[r2SCAN meta-GGA] Y3W2SbO12 in Pc: clamped-ion permittivity ε_∞ computed with the r2SCAN functional = 5.08
[r2SCAN meta-GGA] monoclinic Al₂Ga₂GeSb₂Te in C2, #5: clamped-ion permittivity ε_∞ computed with the r2SCAN functional = 11.91
[r2SCAN meta-GGA] Cu2Al2Te3Se in C2: clamped-ion permittivity ε_∞ computed with the r2SCAN functional = 8.25
[r2SCAN meta-GGA] LiBaMgInSe4 in I-4: clamped-ion permittivity ε_∞ computed with the r2SCAN functional = 5.25
[r2SCAN meta-GGA] rhombohedral Ge₃O₁₂Sn₄Ti in R3̄, #148: clamped-ion permittivity ε_∞ computed with the r2SCAN functional = 4.41
[r2SCAN meta-GGA] MgTiN2 in Fd-3m: clamped-ion permittivity ε_∞ computed with the r2SCAN functional = 11.26
[r2SCAN meta-GGA] rhombohedral AlF₁₂LiSn₂ in R3̄, #148: clamped-ion permittivity ε_∞ computed with the r2SCAN functional = 2.12
[r2SCAN meta-GGA] monoclinic Al₅Cu₁₂In₆S₂₄Tl in C2, #5: clamped-ion permittivity ε_∞ computed with the r2SCAN functional = 7.50
[r2SCAN meta-GGA] Ag3InF6 in P-31c: clamped-ion permittivity ε_∞ computed with the r2SCAN functional = 3.09
[r2SCAN meta-GGA] KLiBaSrH6 in F-43m: clamped-ion permittivity ε_∞ computed with the r2SCAN functional = 3.68
[r2SCAN meta-GGA] tetragonal As₂CaSi in I4̄2d, #122: clamped-ion permittivity ε_∞ computed with the r2SCAN functional = 9.46
[r2SCAN meta-GGA] orthorhombic AcAlP₂ in Pnma, #62: clamped-ion permittivity ε_∞ computed with the r2SCAN functional = 10.86
[r2SCAN meta-GGA] orthorhombic AgF₄Li in Cmc2₁, #36: clamped-ion permittivity ε_∞ computed with the r2SCAN functional = 3.03
[r2SCAN meta-GGA] ZnSiP2 in P-4m2: clamped-ion permittivity ε_∞ computed with the r2SCAN functional = 9.39; vs measured: ZnSiP2 (I-42d): electronic permittivity = 9.68 (along c, 300 K, infrared reflectivity)
[r2SCAN meta-GGA] wurtzite-derived Mg₂N₃P: clamped-ion permittivity ε_∞ computed with the r2SCAN functional = 3.97
[r2SCAN meta-GGA] CaBAsO5 in C2/c: clamped-ion permittivity ε_∞ computed with the r2SCAN functional = 3.73